First-principles data

compound; case; theory; remark; result
an extra P atom in amorphous Ti38B25N37; relaxed from the largest voids, mean over sites; r2SCAN meta-GGA; a learned potential made the glass; "QB(P), relaxed site -0.65 e; QTAIM atomic volume of P at the equilibrium position 17.6 Å3; magnetic moment of P at rest 0 μB; d_min(P–X) at rest, X = any neighbouring atom 1.85 Å"
amorphous multicomponent oxide with In, Ga and Zn cations in a mole ratio of 2:3:1; "O atom (neighbours Zn at 1.93 Å (which has 4 O), In at 2.08 Å (4 O), In at 2.10 Å (5 O); 2.38 Å from the defect) at an O vacancy holding two H (charge 0; as two H on metals; the missing O was bonded to 2 In and 1 Ga; nearest metals Ga at 1.8 Å, In at 2.1 Å, In at 2.5 Å, Ga at 3.0 Å and Zn at 3.0 Å)"; r2SCAN meta-GGA; "such values missed their lab check; a learned potential made the glass"; "C_Q(¹⁷O) 4.72 MHz; EFG asymmetry parameter η 0.23"
monoclinic gallium oxide; complex formed by a substitutional Fe impurity at the Ga site and H at an interstitial site, Ga site surrounded by 6 O atoms averaging 2.00 Å away, m_tot(q = +2) = 4 μB, m_tot(q = +1) = 5 μB; HSE06 hybrid DFT; "the pair isn't bound at some charges; from an extrapolated curve; such barriers missed their lab check, and real ones can be far lower"; Marcus barrier for electron capture in charge state +2 1.77 eV
dissociation step *Al(CH3)3 → *Al(CH3)2 + *CH3 on Al/Mo(321) with 5.4 Al atoms per nm² already on the surface; lateral cell area: 1.11 nm²; rev-vdW-DF2; the barrier may be too low, as DFT didn't follow the whole path; "aluminum-carbon distance in the activated complex (bond being broken) 2.21 Å; magnitude of the imaginary vibrational wavenumber at the saddle point, slab kept rigid 147 1/cm; Bader charge on the adsorbate in the transition state (net) -0.23 e; zero-point vibrational energy correction to the forward reaction barrier -0.01 eV"
dissociation of adsorbed CH3CH2I into adsorbed CH3CHI and H on Co(0001); -; optB88-vdW//rev-vdW-DF2; "the same calculation in rev-vdW-DF2 missed its lab check; the path may rise further; only an estimate, as no saddle converged; a reactant or product has no intact minimum; further bonds break past the saddle"; "forward barrier Ea,fwd, referenced to the adsorbed reactant 0.02 eV; energy of the activated complex relative to the reactant in the gas phase -1.05 eV"
amorphous In-Ga-Zn oxide (In:Ga:Zn = 1:4:1); O atom (neighbours Ga at 1.85 Å (which has 4 O), Ga at 1.85 Å (4 O), Ga at 1.92 Å (5 O)), defect-free, quenched sample 1, 1 eV broadening, energy scale calibrated to ZnO's measured peak; r2SCAN with a full core hole; "not checked against measurements; a learned potential made the glass"; O K-edge XANES peak cross-section (only peak) 1.23 Mb
gas-phase reaction Hf(CF3)(OMe)3 → Hf(OMe)3 + CF3; -; PBE0-D3(BJ); not checked against measurements; ΔS(298 K, 1 bar) for the reaction 189 J/(mol K)
m-zirconia; complex formed by a substitutional Mg impurity at the Zr site and a substitutional N impurity at the O site, charge +2, spin 1/2, on the O site with 3 Zr at a mean 2.09 Å, about C1 symmetry, nucleus: O with 1 N at 1.36 Å and 2 Zr at 2.17 to 2.28 Å, 1.36 Å from the atom with the most spin; HSE06 hybrid DFT; -; "a_iso(¹⁷O) -11.1 MHz; uniaxial hyperfine constant b of the oxygen-17 nucleus (A∥ = a + 2b) -22.7 MHz; ¹⁷O NQCC -11.8 MHz; EFG asymmetry parameter η 0.53; integrated spin magnetization in the atom's Voronoi volume 0.124 electrons; PAW-sphere s spin population of the atom 0.002 electrons"
bare β-Si3N4(0001); reaction SiH2(NEt2)2 → SiH2(NEt2)* + NEt2* (dissociative adsorption), lateral cell size 1.50 nm²; r2SCAN+rVV10; this method missed its lab check on barriers; "E(TS) − E(adsorbed reactants) 2.87 eV; energy of the transition state with respect to the infinitely separated reactants -1.17 eV"
sapphire (alumina); complex formed by a substitutional C impurity at the O site and a substitutional Zn impurity at the Al site, charge 0, spin 1/2, about C1 symmetry, nucleus: Al with 6 O at 1.83 to 1.98 Å, 2.89 Å from the atom with the most spin; PBEsol on HSE06 geometries; this charge is never the stable one; integrated spin magnetization in the atom's Voronoi volume 0.007 electrons
amorphous multicomponent oxide with In, Ga and Zn cations in a mole ratio of 1:1:2; "In atom (bonded to 6 O; 2.82 Å from the defect) at interstitial H (charge -1; as a hydroxyl; nearest metals Zn at 2.5 Å, Zn at 2.6 Å, Zn at 2.6 Å, Zn at 2.6 Å and In at 2.7 Å)"; HSE06 on r2SCAN geometries; "such values missed their lab check, which had only other elements; a learned potential made the glass; it may ionize in a larger cell; metals trap two of the electrons, and in HSE06 such forms are almost never as stable as charge +1; includes a lasting rearrangement of the glass"; ¹¹⁵In NMR quadrupolar coupling parameter C_Q -291 MHz
amorphous In-Ga-Zn oxide (In:Ga:Zn = 2:1:1); "In atom (bonded to 5 O; 3.30 Å from the defect) at an O vacancy holding one H (charge -1; as H on metal; the missing O was bonded to 1 In, 1 Ga and 1 Zn; nearest metals Ga at 1.5 Å, In at 1.8 Å, Zn at 2.1 Å, In at 3.6 Å and In at 3.6 Å)"; LAK on r2SCAN geometries; "such values missed their lab check, which had only other elements; a learned potential made the glass; it may ionize in a larger cell; metals trap two of the electrons, and in HSE06 such forms are almost never as stable as charge +1"; ¹¹⁵In NMR quadrupolar coupling parameter C_Q 242 MHz